DFT results

PET-OMat-S (machine-learned potential) run on ordered Ge0.75Si0.25O2 (No. 10), -0.8% [001] uniaxial strain finished: mean atomic volume = 9 Å³ per atom